Calculated properties

B-doped Σ5 (001) twist grain boundary of bcc W, at interstitial sites, 1.99 atoms nm⁻² of solute by r2SCAN -> shortest B–W interatomic distance 2.19 Å, net Bader charge of the B solute atom -1.22 e, dilation normal to the GB plane relative to the clean GB 0.07 Å